Formula; Symmetry; Case; measured; Theory; Remark; Result
tetragonal Mg3Cu2(101) surface; P4/mbm, #127; -; -; r²SCAN; -; surface energy 1.11 J/m²
orthorhombic BiZnReO6; P2_12_12, #18; -; -; r²SCAN; -; volume 13.8 Å³ per atom
trigonal In18RuMoReO36; P3, #143; -; -; r²SCAN; the magnetic order is undecided; magnetic moment 0.05 μB per atom
tetragonal LiCuMgSnS4(121) surface; I-4, #82; -; -; r²SCAN; -; surface energy 0.63 J/m²
cubic Sc3Ni6Al2(100) surface; Im-3m, #229; spin polarization neglected; -; r²SCAN; -; surface energy 1.99 J/m²
hexagonal Fe2MoN3; P6_3/mmc, #194; -; -; r²SCAN; -; "density 7.21 g/cm³; energy above competing phases 69 meV/atom; cohesive energy 5.14 eV/atom; states at Fermi level 0.48 per eV per atom"
trigonal Zr11N12; P-3m1, #164; -; -; r²SCAN; -; "density 6.94 g/cm³; energy above competing phases 58 meV/atom; cohesive energy 7.06 eV/atom; states at Fermi level 0.26 per eV per atom"
Cd2ZnSe3; Imm2; -; -; r²SCAN+rVV10; -; magnetic moment 0.00 μB per atom
Ag2ScAlSi4O12; C2; -; -; HSE06; -; formation energy -2.60 eV per atom
monoclinic Ba3CaMgSi2N6; Cc, #9; -; -; r²SCAN; -; bulk modulus 78 GPa
triclinic OsPt3Sb3As3Te2; P1, #1; -; -; r²SCAN+rVV10; -; formation energy -0.39 eV per atom
rhombohedral Ba8Ta16PoO24(PO3)(PO4)15; R3, #146; -; -; r²SCAN; -; magnetic moment 0.00 μB per atom
trigonal Mn2GaCrS4; P-3m1, #164; -; -; HSE06; -; theoretical least direct gap 1.70 eV
rhombohedral PbMg3Ti4O12; R-3, #148; -; -; r²SCAN; -; theoretical band gap 3.39 eV
orthorhombic Mg6GeO8(010) surface; Cmmm, #65; -; -; r²SCAN; -; surface energy 1.10 J/m²
Ba3Ga2O6; I4/mmm; -; -; r²SCAN; -; "density 6.33 g/cm³; energy above competing phases 80 meV/atom; cohesive energy 5.16 eV/atom"
trigonal SbSi6N7(10-10) surface; P31c, #159; against: Si; -; band alignment (HSE06, as a correction to r²SCAN); -; "barrier for electrons from silicon by HSE06 2.08 eV; barrier for holes from silicon by HSE06 0.33 eV; limiting barrier from silicon by HSE06 0.33 eV"
trigonal Ta12C7(11-21) surface; P31m, #157; -; -; r²SCAN; -; surface energy 2.88 J/m²
monoclinic Ba2Y2O5; C2/m, #12; -; -; r²SCAN; -; formation energy -3.35 eV per atom
half-Heusler ZrPdSn; -; -; density 8.32 g/cm³ (AgAsMg type, powder, X-ray density); r²SCAN; -; "density 8.18 g/cm³; energy above competing phases -164 meV/atom; cohesive energy 5.21 eV/atom"
monoclinic Mn3Pd6Bi; C2/m, #12; -; -; r²SCAN; -; "density 10.55 g/cm³; states at Fermi level 0.269 per eV per atom"
orthorhombic Mg7Zn4RuF24; Pmmm, #47; -; -; r²SCAN; -; magnetic moment 0.00 μB per atom
D0a TaNi3; -; -; -; r²SCAN; -; "density 12.36 g/cm³; energy above competing phases -68 meV/atom; cohesive energy 5.82 eV/atom; states at Fermi level 0.59 per eV per atom"
zavaritskite (bismuthyl fluoride); -; (001)-oriented surface; -; r²SCAN; -; surface energy 0.22 J/m²
triclinic Li11GaMo6O24; P1, #1; -; -; HSE06; -; "theoretical least direct gap 3.57 eV; density 3.15 g/cm³"
Cs2HfO3; P63/mcm; -; -; HSE06; -; magnetic moment 0.00 μB per atom
monoclinic NaSi5As2; C2/m, #12; -; -; r²SCAN; -; magnetic moment 0.00 μB per atom
rhombohedral boron monoselenide; R-3m, #166; -; -; HSE06; -; theoretical band gap 3.37 eV
cubic Sc2V2O7; Fd-3m, #227; -; -; HSE06; -; formation energy -3.06 eV per atom
trigonal PbMg11Te12; P3m1, #156; -; -; r²SCAN; -; "density 3.99 g/cm³; energy above competing phases 33 meV/atom; cohesive energy 3.02 eV/atom"
RbTiVS4; Cm; -; -; HSE06; -; theoretical band gap 1.13 eV
orthorhombic TaNiPd4Au4; Cmmm, #65; -; -; r²SCAN; -; volume 15.7 Å³ per atom